CsScO2 (space group P63/mmc, No. 194) by TASK -> hole mass (harmonic mean over directions) 1.128 m_e
LiAg2NbSe2S2 (space group P2, No. 3) by LDA (remark: doubtful) -> hole mass (harmonic mean over directions) 0.741 m_e
NaInI4 (space group I-4, No. 82) by LDA (remark: doubtful: it relaxed to a cell whose proportions differ from the given one's by over 8%) -> hole mass (harmonic mean over directions) 0.835 m_e
B3P2N (space group P3m1, No. 156) by LDA -> hole mass (harmonic mean over directions) 0.384 m_e
MgBeZn2O4 (space group I-42m, No. 121) by PBEsol -> hole mass (harmonic mean over directions) 0.829 m_e, shear modulus (Hill average) 57.84 GPa, Young's modulus (Hill average) 154.1 GPa, elastic constant C11 203.9 GPa, elastic constant C12 127.0 GPa
Ba2H3Cl (space group P-3m1) by mBEEF (remark: doubtful) -> hole mass (harmonic mean over directions) 0.503 m_e
MgGe2Zn2O5 (space group R3m, No. 160) by PBEsol -> hole mass (harmonic mean over directions) 5.096 m_e
Lu2HfO5 (space group C2/c) by AK13 (remark: doubtful) -> hole mass (harmonic mean over directions) 2.740 m_e
HfSi2C3 (space group P3m1, No. 156) by r2SCAN -> hole mass (harmonic mean over directions) 0.511 m_e
Ag2BiGaO4 (space group P-3m1, No. 164) by WC -> hole mass (harmonic mean over directions) 1.747 m_e
ordered Sc0.5In0.25Al0.25N (space group R-3m, No. 166) by PBEsol -> hole mass (harmonic mean over directions) 0.633 m_e, shear modulus (Hill average) 125.7 GPa, Young's modulus (Hill average) 315.1 GPa, elastic constant C11 410.8 GPa, elastic constant C12 132.3 GPa
Sn2HfGeP4 (space group Cm, No. 8) by r2SCAN (remark: doubtful) -> hole mass (harmonic mean over directions) 0.873 m_e
In2GaAlS4 (space group I-4) by r2SCAN -> hole mass (harmonic mean over directions) 0.547 m_e
Bi4O4TeS (space group Cmmm, No. 65) by LAK -> hole mass (harmonic mean over directions) 0.529 m_e
Tl2In3Cl2Br3 (space group Cm, No. 8) by PBEsol (remark: doubtful) -> hole mass (harmonic mean over directions) 0.302 m_e
ordered PbS0.8Te0.2 (space group R-3m, No. 166) by PBEsol (remark: doubtful) -> hole mass (harmonic mean over directions) 0.107 m_e